Calculated properties

the study of a defect (r2SCAN, along one configuration coordinate) gives Be_Al in wurtzite AlN (P6₃mc) a defect's Huang-Rhys factor of 17.5.